Crystal; Space group; Method; Remark; Result
Ba2Sr4Bi3F2; I4/mmm; r²SCAN+rVV10; -; net spin moment (with spin-orbit coupling) 0.79 μB per formula unit
tetragonal Sr3CoON2; P4/mmm, no. 123; r²SCAN; -; bulk modulus 80 GPa
orthorhombic Ga5P3Te3; Pmm2, no. 25; HSE06; -; "calculated least direct gap 0.50 eV; calculated band gap with spin-orbit coupling 0.32 eV; calculated least direct gap with spin-orbit coupling 0.50 eV"
triclinic dysprosium disilicate (Dy2Si2O7); P-1, no. 2; r²SCAN; 4f levels left out; calculated least direct gap 5.53 eV